PBEsol ΔSCF on r2SCAN+rVV10 geometries run on clean Rh(111) surface, surface Rh atom (bonded to 9 Rh, and to C of the adsorbate; 0.1 Å above the adsorbate-free surface's top heavy atom; one of 3 alike) beside intact adsorbed CF, coverage 1.01 per nm² (remark: its lab check passed, but had no case like this) finished: Fermi-referenced Rh 3d5/2 XPS binding energy calibrated to a single measured peak = 307.04 eV, rhodium 3d5/2 core-electron binding energy shift (ΔCEBE) from the same level in the substrate = -0.18 eV